Simulation summary

1. tetragonal Fe$_{2}$TeO$_{6}$ (#136): r2SCAN shear modulus 98 GPa, Young's modulus 252 GPa
2. monoclinic Ba$_{2}$P$_{2}$Se$_{6}$ (#14): HSE06 lattice thermal conductivity along a at 300 K by the Boltzmann equation in HSE06 0.66 W/(m K), lattice thermal conductivity along b at 300 K by the Boltzmann equation in HSE06 0.67 W/(m K), lattice thermal conductivity along c at 300 K by the Boltzmann equation in HSE06 0.94 W/(m K), free path beyond which half of the heat is carried at 300 K by the Boltzmann equation in HSE06 24.3 nm, mean lattice thermal conductivity with one isotope of each element at 300 K by the Boltzmann equation in HSE06 0.75 W/(m K), share of the heat-carrying phonons' scattering that is by four-phonon collisions at 300 K by the Boltzmann equation in HSE06 11.9 %
3. monoclinic TiSi$_{2}$O$_{6}$ (#15): r2SCAN lattice thermal conductivity in its best direction at 300 K by the Boltzmann equation in r2SCAN 13.91 W/(m K), rise in the lattice thermal conductivity in r2SCAN at 300 K with one isotope of each element 0.45 %
4. monoclinic SbAs$_{3}$Te$_{6}$ (#11), (10$\bar{3}$) slab: r²SCAN+rVV10 surface energy 0.2 J/m2